First-principles data

cubic yttrium(III) oxide, substitutional F impurity at the O site, charge 0, spin 1/2, about C1 symmetry, nucleus: Y with 6 O at 2.24 to 2.37 Å, 3.67 Å from the atom with the most spin by HSE06 (remark: hardly checked against measurements for such a metal; this charge is never the stable one; the orbital term is left out, and may be large; the isotropic part lacks core polarization) => smallest-magnitude principal value of the ⁸⁹Y hyperfine tensor -18.0 MHz, ⁸⁹Y HFC principal value (middle in magnitude) -19.1 MHz, largest-magnitude principal value of the ⁸⁹Y hyperfine tensor -26.9 MHz